Simulation summary

Crystal  Space group  Functional  Result
tetragonal VGa3  I4/mmm, #139  r2SCAN+rVV10  atomic volume 14.2 Å3/atom
hexagonal Sc9Hg4B16  P-6m2, #187  r2SCAN meta-GGA  atomic volume 12.4 Å3/atom
orthorhombic La2Cu2Ti3O10  Cmce, #64  HSE06 hybrid DFT  atomic volume 12.5 Å3/atom
(111)-oriented cubic LiRuZnSb surface  F-43m, #216  r2SCAN+rVV10  surface energy γ 0.95 J/m^2